LaLuAl2O6 in P4/mmm by RPBE → cell volume per atom 11 Å³/atom
AsMn2SbO6 in R3m by PET-OMat-S (machine-learned potential) → cell volume per atom 14 Å³/atom